First-principles data

CaFe2O5Sr in No. 9 | r2SCAN+U | largest site-resolved magnetic moment 3.87 μ_B | volume magnetization μ_0M 0.00 T | energy advantage of parallel spin alignment over the best alternative arrangement -238.3 meV per magnetic atom
Ge2TeY2Zn2 in No. 166 | PBE | magnetic moment per atom 0.00 μB/atom
BaBiFO2 in No. 63 | r2SCANh | volume per atom 19.5 Å3/atom
C2F2O6Pb3 in No. 8 | r2SCAN+rVV10 | E_form -1.77 eV atom⁻¹